With r2SCAN ΔSCF, we obtain for an O atom (of a hydroxyl; neighbours Zn at 1.99 Å (which has 4 O), In at 2.17 Å (6 O), In at 2.45 Å (6 O); H at 1.006 Å; 1.01 Å from the defect) at interstitial H (charge -1; as a hydroxyl; nearest metals Ga at 2.5 Å, Zn at 2.6 Å, Zn at 2.7 Å, In at 2.7 Å and Zn at 2.8 Å) in amorphous InGaZnO4 cooled from the melt at 270 K/ps (remark: a learned potential made the glass; it may ionize in a larger cell; metals trap two of the electrons, and in HSE06 such forms are almost never as stable as charge +1; includes a lasting rearrangement of the glass; without the cell's charged background, about 0.2 eV higher per unit of positive charge) a core-level O 1s binding-energy shift (relative to its element's mean in the defect-free film) of 0.41 eV.
With r2SCAN (VASP), we obtain for Au-site Pt at the (111) ISF in Au (#225) a relaxation volume (far from the fault) of -2.6 Å³.
Calculations on W on Ta's site in B-Ta2O5 (C2/c) with DD-RSH-CAM yield a distance from the W atom to its nearest neighbour, O (charge -2) of 1.97 Å, a displacement of the W atom from the lattice site (charge -2) of 0.13 Å, a distance from the W atom to its nearest neighbour, O (charge -3) of 1.98 Å and a displacement of the W atom from the lattice site (charge -3) of 0.28 Å.
With r2SCAN+rVV10, we obtain for B3-type AlN with Lu at 41.7% cation-site occupancy (zero stress, one Al28Lu20N48 special quasirandom structure (SQS)) (remark: not checked against measurements) a lattice constant a of 4.665 Å.
With r2SCAN+rVV10, we obtain for cerium-doped tetragonal-phase Hf0.5Zr0.5O2 (P42/nmc), doping level 6.25% of cation sites (zero stress, one Hf15Zr15Ce2O64 special quasirandom structure (SQS)) (remark: this method missed its lab check) an energy relative to the polar Pca21 phase of 42.0 meV per formula unit.
Calculations on the reaction HfCl4 → HfCl3* + Cl* at a full inhibitor layer of hexanethiol (bound by HexSH → C6H13S* + ½ H2; 5.7 per nm²), less one molecule per cell, on Ru(0001) (clean surface) (slab cell with a surface area of 1.57 nm²) with rev-vdW-DF2//r2SCAN+rVV10 (remark: not checked against measurements; the inhibitors move aside, over an unknown barrier) yield a reaction energy (from the separated reactants to the adsorbed products) of -0.79 eV.
With r2SCAN ΔSCF on HSE06 geometries, we obtain for an O atom (bonded to 4 Hf at 2.13 to 2.44 Å; 0.8 Å into the amorphous HfO2 from the SiO2/HfO2 interface nearest the channel's upper face) in a stack of HfO2/SiO2 on Si(001) (model 2) (remark: atoms' shifts narrowly missed their lab check; one small model of the interface; a final state kept from drawing electrons into an empty level; includes this model's interface dipole) a core-level O 1s binding-energy shift (relative to the mean line inside the amorphous SiO2 on the channel's upper face) of -1.05 eV.
Calculations on wurtzite AlN with Zn on 8.33% of the cation sites and Si on 8.33% of the cation sites (stress-free, one quasi-random Al40Zn4Si4N48 cell) with r2SCAN+rVV10 yield a longitudinal sound speed along c at open circuit of 10.68 km/s.
With HSE06, we obtain for the Cl_O defect in a-Ga-Zn-O (Ga/Zn = 1/1) (O site originally coordinated by two Ga (1.84, 1.89 Å) and one Zn (1.91 Å), Fermi level at the CBM, referenced to ½Cl2 and ½O2) (remark: a learned potential made the glass; not checked against measurements; one site in one model; includes a lasting rearrangement of the glass) a formation energy (charge -1) of 2.38 eV.
With GGA-PBEsol, we obtain for a cluster of 3 tungsten atoms on the (100) face of silicon (2×1 reconstruction), with one NH2 and one H coadsorbed on every dimer and all NH2 lined up on one side of the row (lowest-energy configuration found, surface reaction allowed) (remark: the same calculation in r2SCAN+rVV10 missed its lab check; an atom lies within the surface; it reacts with the surface, and a lower structure may well be missing) an energy per atom relative to the bulk metal of 2.25 eV and a binding energy per atom against free atoms (positive if bound) of 6.89 eV.
With PBEsol on r2SCAN geometries, we obtain for interstitial Y in amorphous Si3N4 (midgap Fermi level) (remark: not checked against measurements; a learned potential made the glass; the guest binds to a flaw of the glass in some cells) a most stable charge state of 1 e.
Calculations on gaseous ReO3(OEt) with PBE0-D3(BJ) yield a shortest Re-O distance (centre to ligand) of 1.692 Å, a longest Re-O distance (centre to ligand) of 1.835 Å, an intrinsic atomic orbital charge on the central Re of 2.10 e and a Bader charge on the central Re of 2.94 e.